r²SCAN gives an In atom (bonded to 6 O; 3.98 Å from the defect) at interstitial H (charge -1; as H on metal; nearest metals Zn at 1.6 Å, Zn at 2.0 Å, In at 2.7 Å, Ga at 2.8 Å and Zn at 3.1 Å) in amorphous InGaZnO4 (cooled at 270 K/ps) (remark: not checked against measurements; a learned potential made the glass; usually not the lowest form at this charge; includes a lasting rearrangement of the glass; without the cell's charged background, about 0.2 eV higher per unit of positive charge; with the core hole its sign may differ) an In 1s binding energy shift in the initial-state approximation, relative to the In mean in the pristine film of -0.11 eV and an initial-state contribution to the In 1s binding energy shift, referenced to the same atom with no defect present of -0.06 eV. r²SCAN gives an In atom (bonded to 5 O; 2.98 Å from the defect) at interstitial H (charge +1; as a hydroxyl; nearest metals In at 2.7 Å, Ga at 2.7 Å, In at 2.7 Å, In at 2.8 Å and In at 2.9 Å) in amorphous multicomponent oxide with In, Ga and Zn cations in a mole ratio of 4:1:1 (remark: not checked against measurements; a learned potential made the glass; without the cell's charged background, about 0.2 eV higher per unit of positive charge; with the core hole its sign may differ) an In 1s binding energy shift in the initial-state approximation, relative to the In mean in the pristine film of 0.24 eV and an initial-state contribution to the In 1s binding energy shift, referenced to the same atom with no defect present of 0.04 eV. r²SCAN gives an In atom (bonded to 6 O; 3.67 Å from the defect) at an O vacancy holding one H (charge +1; as H on metal; the missing O was bonded to 2 In, 1 Ga and 1 Zn; nearest metals In at 2.1 Å, Zn at 2.2 Å, In at 2.2 Å, Ga at 2.5 Å and Zn at 3.0 Å) in amorphous multicomponent oxide with In, Ga and Zn cations in a mole ratio of 2:1:1 (remark: not checked against measurements; a learned potential made the glass; without the cell's charged background, about 0.2 eV higher per unit of positive charge; with the core hole its sign may differ) an In 1s binding energy shift in the initial-state approximation, relative to the In mean in the pristine film of -0.12 eV and an initial-state contribution to the In 1s binding energy shift, referenced to the same atom with no defect present of -0.03 eV. r²SCAN predicts that an In atom (bonded to 6 O; 2.71 Å from the defect) at interstitial H (charge -1; as a hydroxyl; nearest metals Zn at 2.2 Å, In at 2.5 Å, In at 2.7 Å, Ga at 3.3 Å and Ga at 3.3 Å) in amorphous multicomponent oxide with In, Ga and Zn cations in a mole ratio of 3:1:2 (remark: not checked against measurements; a learned potential made the glass; the structure isn't a minimum in HSE06; it may ionize in a larger cell; metals trap two of the electrons, and in HSE06 such forms are almost never as stable as charge +1; includes a lasting rearrangement of the glass; without the cell's charged background, about 0.2 eV higher per unit of positive charge; with the core hole its sign may differ) has an In 1s binding energy shift in the initial-state approximation, relative to the In mean in the pristine film of 0.34 eV and an initial-state contribution to the In 1s binding energy shift, referenced to the same atom with no defect present of 0.57 eV.